First-principles data

| Formula | Space group | Case | Functional | Remark | Formation energy E_f [eV] |
|---|---|---|---|---|---|
| spinel zinc orthostannate | #227 | neutral zinc on the tin site, 28-atom cell, from the pure elements | MACE-MPA-0 (machine-learned potential) | - | 2.65 |
| TaSiC2 | #156 | neutral silicon-site vacancy (site 4 of 4), 48-atom cell, from the pure elements | DFT (PBEsol) | - | 7.20 |
| ordered W0.5Mo0.5S1.5Te0.5 | #156 | neutral tungsten-site vacancy, 24-atom cell, from the pure elements | PET-OMat-S (machine-learned potential) | doubtful: it includes the strain energy of another functional's geometry | 2.85 |
| WMoTe4 | P-6m2 | neutral Te vacancy (next to 3 W), 24-atom cell, from the pure elements | PET-MAD-S 1.6 (machine-learned potential) | doubtful: it includes the strain energy of another functional's geometry | 2.71 |
| Al6P5N | #157 | neutral nitrogen on the phosphorus site (site 1 of 2), 36-atom cell, from the pure elements | MACE-MPA-0 (machine-learned potential) | - | -0.69 |
| gahnite (zinc aluminate) | - | neutral zinc-site vacancy, 28-atom cell, from the pure elements | MACE-MPA-0 (machine-learned potential) | - | 6.23 |
| BaI2 (barium iodide) | #157 | neutral barium-site vacancy (site 2 of 2), 27-atom cell, Ba-rich | DFT (PBEsol) | doubtful: it includes the strain energy of another functional's geometry | 6.72 |
| ordered In0.75Ga0.25Sb | #215 | neutral antimony self-interstitial, 32-atom cell, from the pure elements | DFT (PBEsol) | doubtful: it includes the strain energy of another functional's geometry | 1.94 |